First-principles data

SrCu3O4 (strontium copper oxide) (space group Pm-3n), gallium at the copper position (Ga_Cu), 1 out of 12 | GGA-PBEsol | mean density of states in a window of roughly ±0.4 eV centred on E_F: 0.382 states/eV per atom
ordered Si0.5Ge0.5 (space group P3m1), sulfur at the germanium position (S_Ge) (site 1 of 3), 1 out of 12 | r²SCAN | substitution energy E_sub: 1.2 eV
Zr-Mn-Rh compound Zr4MnRh3 (space group P4/mmm) | r2SCAN+rVV10 (remark: doubtful: it includes the strain energy of another functional's geometry) | formation enthalpy: -0.6 eV per atom
Pt2PdGe4 (space group R-3m), (11-20) surface, 9.9 Å film | AM05 | calculated band-gap energy: 0.0 eV
Ca3Au4Ge2 (space group C2/m), (110) surface, 8.2 Å film | HSE | calculated band-gap energy: 0.0 eV
TiMoAlN (titanium molybdenum aluminum nitride) (space group P63mc), vanadium at the molybdenum position, 1 out of 8 | HSE | mean density of states in a window of roughly ±0.4 eV centred on E_F: 0.426 states/eV per atom
Pt-Ga-Al compound Pt2Ga2Al (space group P-3m1), (0001) surface plane, 10.3 Å thick layer | rev-vdW-DF2 | mean density of states in a window of roughly ±0.2 eV centred on E_F: 0.226 states/eV per atom
AlGa4N3P2(100) surface (space group C2), 11.5 Å thick layer | HISS (remark: doubtful: it includes the strain energy of another functional's geometry) | surface energy per unit area: 2.3 J/m²